Computed values

Crystal	Symmetry	System	Theory	Result
monoclinic ZrO2	P21/c	neutral O monovacancy (V_O) (3-fold site), 24-atom cell, Zr-rich	MACE-MPA-0 (machine-learned potential)	defect formation energy 0.59 eV
Al4CuAu	Cmme	-	PBEsol	atomic volume 16.1 A^3/atom